First-principles data

We ran DSH on RbICl6 [C2/m] and found that its computed largest energy gap near the Fermi level is 3.319 eV and its computed energy gap between occupied and unoccupied states is 3.319 eV.